## MoS2 (space group P63/mmc), Ti on Mo's site
the study of a defect (r2SCAN+rVV10, against HSE06's band edges) results
defect's formation energy in mid-gap, under the growth that favours it: 0.72 eV

## Bi4O7 (space group P-1, triclinic), (110) facet
HSE06, as a correction to r2SCAN+rVV10 results
ionisation energy by HSE06: 5.27 eV
electron affinity by HSE06 at the most stable face: 2.90 eV

## DyAg16Ga8Al7Te32 (space group I-4)
r2SCAN+rVV10 results
volume: 30.6 Å³/atom

## Ba7Sr8LuO2(O2)15 (space group P1, triclinic)
r2SCAN0 results
volume: 15.3 Å³/atom

## rock-salt scandium nitride (space group Fm-3m, cubic), (100) facet
r²SCAN results
adsorption energy of whole H2 in r2SCAN: -0.07 eV

## Ti5In3 (space group P4/mmm)
r²SCAN results
bulk modulus: 101 GPa

## orthorhombic BaZn2As2, (011) facet
r²SCAN results
surface energy: 0.68 J/m2

## Sc2S3 (space group Fddd), V on Sc's site
the study of a defect (r2SCAN, along one configuration coordinate) results
width of the defect's emission band at half its height, at 300 K: 0.34 eV
defect's Huang-Rhys factor: 9.6

## ZrAl2Ge (space group I4/mmm, tetragonal), (110) facet
PBEsol results
surface energy: 1.40 J/m2

## Au2Sb3 (space group R-3m, rhombohedral), (0001) facet
r2SCAN+D4 results
surface energy: 0.55 J/m2

## TiVMo2 (space group Fm-3m)
r²SCAN results
volume: 14.9 Å³/atom

## LaSn5 (space group Pmma)
r2SCAN+rVV10 results
net magnetic moment: 0.00 μB/atom

## La3BiTe2 (space group Cmmm, orthorhombic)
r2SCAN+rVV10 results
bulk modulus: 58 GPa

## Ca2Bi2O5 (space group P-1, triclinic), substitutional P on the Bi site
r2SCAN, against HSE06's band edges results
defect's donor level, below the conduction-band bottom: 1.18 eV
defect's acceptor level, above the valence-band top: 2.97 eV
defect's deepest level, from the nearer band edge: 1.18 eV

## SnBi (space group I-4m2, tetragonal)
r2SCAN+rVV10 results
bulk modulus: 54 GPa

## orthorhombic perovskite gadolinium orthogallate, B in an interstitial position
r²SCAN results
remark: with the framework broken
binding energy of one added B atom: -4.84 eV

## Cu3Ta7O19 (space group P6_3/m, hexagonal)
r²SCAN results
energy of the cheapest swap of two unlike atoms: 1.88 eV

## orthorhombic molybdenum(VI) oxide
r2SCAN+rVV10 results
net magnetic moment: 0.00 μB/atom

## HfZrAs (space group Pnma)
r²SCAN results
density: 9.77 g/cm³
energy above competing phases: 12 meV/atom
cohesive energy: 5.97 eV/atom
states at Fermi level: 0.67 per eV per atom

## tetragonal chromium monoboride
PBEsol results
net magnetic moment: 0.00 μB/atom

## LiPt2Ge (space group Cmcm)
r²SCAN results
mean energy of a set of vacancies: 0.91 eV

## LaNi4Al (space group Cmmm, orthorhombic)
r2SCAN with the RPA's correction results
mean energy of a set of vacancies with the RPA's correction: 1.47 eV

## Fe4Pt (space group I4/m, tetragonal)
r²SCAN results
largest atomic moment: 2.96 μB
magnetisation: 2.20 T
size of the spin polarisation at Fermi level: 55 %
lead of parallel spins over the best other order: 129 meV per magnetic atom

## Zr3SiN2 (space group P6_3/mmc, hexagonal)
r²SCAN results
formation energy: -1.47 eV/atom

## CoZn3 (space group I4/mmm, tetragonal)
r²SCAN results
net magnetic moment: 0.26 μB/atom

## scandium selenite (space group P6_3/m, hexagonal), (10-11) facet
r²SCAN results
ionization energy: 7.07 eV

## Cu33Ag7 (space group P1), (001) surface
r²SCAN results
remark: on the Cu side of (001), next to Cu
barrier to splitting adsorbed H2O in r2SCAN: 0.86 eV
barrier to splitting gaseous H2O in r2SCAN: 0.30 eV
energy of H2O's fragments side by side in r2SCAN: -0.67 eV
transition-state energy for splitting H2O in r2SCAN: 0.303 eV

## NbMo4Ni4P4 (space group I4/m, tetragonal), (301) facet
RPBE results
adsorption energy of whole CO in RPBE: -1.56 eV

## RbPrO2 (space group R-3m), (10-14) surface
r²SCAN results
surface energy: 0.54 J/m2

## Os7B3 (space group P6_3mc, hexagonal)
r²SCAN results
formation energy: 0.10 eV/atom

## SnVO4 (space group I4_1md, tetragonal)
r2SCAN+U results
calculated least direct gap: 1.24 eV

## liberite (lithium beryllium silicate)
HSE06 results
calculated band gap: 8.11 eV